compound & symmetry & case & theory & remark & result \\
\hline
Rb$_3$Au$_2$Br (rubidium gold bromide) & #139 & - & a model fitted to full electron-phonon transport (PBEsol, on bands fitted to HSE06's, with spin-orbit coupling) & - & peak directionally averaged thermoelectric power factor for holes, predicted by a model fit to full matrix elements 5.1 μW/(cm K²) \\
half-Heusler titanium cobalt antimonide & - & carriers: holes & a model fitted to full electron-phonon transport (PBEsol, on bands fitted to HSE06's, with spin-orbit coupling) & - & peak directionally averaged thermoelectric power factor for holes, predicted by a model fit to full matrix elements 36 μW/(cm K²) \\
Be$_2$AsN$_3$ & #44 & carriers: holes & a model fitted to full electron-phonon transport (PBEsol, on bands fitted to HSE06's) & not converged & peak directionally averaged thermoelectric power factor for holes, predicted by a model fit to full matrix elements 50 μW/(cm K²) \\
Al$_3$LiGeSb$_2$ & #44 & carriers: holes & a model fitted to full electron-phonon transport (PBEsol, on bands fitted to HSE06's, with spin-orbit coupling) & - & peak directionally averaged thermoelectric power factor for holes, predicted by a model fit to full matrix elements 19 μW/(cm K²) \\
BeGeN2 & Pmc21 & carriers: holes & a model fitted to full electron-phonon transport (PBEsol, on bands fitted to HSE06's, with spin-orbit coupling) & - & peak directionally averaged thermoelectric power factor for holes, predicted by a model fit to full matrix elements 19 μW/(cm K²) \\
InAl2Sb3 & Cmc21 & - & a model fitted to full electron-phonon transport (PBEsol, on bands fitted to HSE06's, with spin-orbit coupling) & not converged & peak directionally averaged thermoelectric power factor for holes, predicted by a model fit to full matrix elements 17 μW/(cm K²) \\
Rb$_2$Sn$_2$S$_3$ (rubidium tin sulfide) & #199 & - & a model fitted to full electron-phonon transport (PBEsol, on bands fitted to HSE06's, with spin-orbit coupling) & - & peak directionally averaged thermoelectric power factor for holes, predicted by a model fit to full matrix elements 2.7 μW/(cm K²); optimal orientation-averaged n-type S²σ from a model fitted to full e-ph matrix elements 3.2 μW/(cm K²) \\
AlLiSi$_2$C$_3$ & #36 & carriers: holes & a model fitted to full electron-phonon transport (PBEsol, on bands fitted to HSE06's) & - & peak directionally averaged thermoelectric power factor for holes, predicted by a model fit to full matrix elements 25 μW/(cm K²) \\
GaSiAsSe & #187 & - & a model fitted to full electron-phonon transport (PBEsol, on bands fitted to HSE06's, with spin-orbit coupling) & - & peak directionally averaged thermoelectric power factor for holes, predicted by a model fit to full matrix elements 12 μW/(cm K²) \\
Ge3Ir2S3 & R-3 & carriers: holes & a model fitted to full electron-phonon transport (PBEsol, on bands fitted to HSE06's) & - & peak directionally averaged thermoelectric power factor for holes, predicted by a model fit to full matrix elements 16 μW/(cm K²) \\
GaP (gallium(III) phosphide) & - & - & a model fitted to full electron-phonon transport (PBEsol, on bands fitted to HSE06's, with spin-orbit coupling) & - & peak directionally averaged thermoelectric power factor for holes, predicted by a model fit to full matrix elements 25 μW/(cm K²) \\
BeTe & F-43m & carriers: holes & a model fitted to full electron-phonon transport (PBEsol, on bands fitted to HSE06's, with spin-orbit coupling) & - & peak directionally averaged thermoelectric power factor for holes, predicted by a model fit to full matrix elements 27 μW/(cm K²) \\
NiZrGe half-Heusler & - & carriers: holes & a model fitted to full electron-phonon transport (PBEsol, on bands fitted to HSE06's, with spin-orbit coupling) & - & peak directionally averaged thermoelectric power factor for holes, predicted by a model fit to full matrix elements 40 μW/(cm K²) \\
anatase TiO2 & I41/amd & - & a model fitted to full electron-phonon transport (PBEsol, on bands fitted to HSE06's) & - & peak directionally averaged thermoelectric power factor for holes, predicted by a model fit to full matrix elements 15 μW/(cm K²); optimal orientation-averaged n-type S²σ from a model fitted to full e-ph matrix elements 16 μW/(cm K²) \\
Au$_2$GaAlO$_4$ (gold gallium aluminum oxide) & #164 & carriers: holes & a model fitted to full electron-phonon transport (PBEsol, on bands fitted to HSE06's, with spin-orbit coupling) & - & peak directionally averaged thermoelectric power factor for holes, predicted by a model fit to full matrix elements 60 μW/(cm K²) \\
thortveitite (scandium pyrosilicate) & - & carriers: holes & a model fitted to full electron-phonon transport (PBEsol, on bands fitted to HSE06's) & - & peak directionally averaged thermoelectric power factor for holes, predicted by a model fit to full matrix elements 3.3 μW/(cm K²) \\
ordered In$_{0.25}$Al$_{0.75}$Sb & #156 & carriers: holes & a model fitted to full electron-phonon transport (PBEsol, on bands fitted to HSE06's, with spin-orbit coupling) & - & peak directionally averaged thermoelectric power factor for holes, predicted by a model fit to full matrix elements 14 μW/(cm K²) \\
RbAuS (rubidium gold sulfide) & #63 & carriers: holes & a model fitted to full electron-phonon transport (PBEsol, on bands fitted to HSE06's, with spin-orbit coupling) & - & peak directionally averaged thermoelectric power factor for holes, predicted by a model fit to full matrix elements 2.3 μW/(cm K²) \\
chalcopyrite BeSiAs$_2$ & - & carriers: holes & a model fitted to full electron-phonon transport (PBEsol, on bands fitted to HSE06's, with spin-orbit coupling) & - & peak directionally averaged thermoelectric power factor for holes, predicted by a model fit to full matrix elements 35 μW/(cm K²) \\
half-Heusler NiLuSb & - & carriers: holes & a model fitted to full electron-phonon transport (PBEsol, on bands fitted to HSE06's, with spin-orbit coupling) & - & peak directionally averaged thermoelectric power factor for holes, predicted by a model fit to full matrix elements 49 μW/(cm K²) \\
BeSiSb$_2$ & #33 & - & a model fitted to full electron-phonon transport (PBEsol, on bands fitted to HSE06's, with spin-orbit coupling) & - & peak directionally averaged thermoelectric power factor for holes, predicted by a model fit to full matrix elements 46 μW/(cm K²) \\
CdBeTe$_2$ (cadmium beryllium telluride) & #115 & carriers: holes & a model fitted to full electron-phonon transport (PBEsol, on bands fitted to HSE06's, with spin-orbit coupling) & - & peak directionally averaged thermoelectric power factor for holes, predicted by a model fit to full matrix elements 6.7 μW/(cm K²) \\
ZnTe (zinc telluride) & - & carriers: holes & a model fitted to full electron-phonon transport (PBEsol, on bands fitted to HSE06's, with spin-orbit coupling) & - & peak directionally averaged thermoelectric power factor for holes, predicted by a model fit to full matrix elements 14 μW/(cm K²) \\
WS$_2$ (tungsten disulphide) & #194 & carriers: holes & a model fitted to full electron-phonon transport (PBEsol, on bands fitted to HSE06's) & - & peak directionally averaged thermoelectric power factor for holes, predicted by a model fit to full matrix elements 51 μW/(cm K²) \\